{"compound": "Sr2ZrSnO6", "space_group": "Pmm2", "method": "HSE06@PBE", "computed band gap E_g [eV]": 4.36}
{"compound": "B₃PAsSb", "space_group": "P3m1", "method": "PBEsol", "orientationally averaged effective hole mass (harmonic average) [m0]": 0.266, "polycrystalline shear modulus in the Voigt-Reuss-Hill approximation [GPa]": 114.3, "Hill-averaged Young's modulus [GPa]": 266.4, "c11 [GPa]": 292.3, "c12 [GPa]": 55.34}
{"compound": "HfTi₂NbN₄", "space_group": "P2/m", "method": "PBE", "remark": "doubtful: it includes the strain energy of another functional's geometry", "formation energy per atom [eV per atom]": -1.50}
{"compound": "vacancy-ordered double perovskite Cs2SnCl6", "space_group": "Fm-3m", "system": "+2.4% uniaxial strain along [001]", "method": "r2SCAN+D3(BJ)", "total energy per atom referenced to zero strain [meV atom⁻¹]": 0.635, "σ (uniaxial, tension positive) [GPa]": 0.359}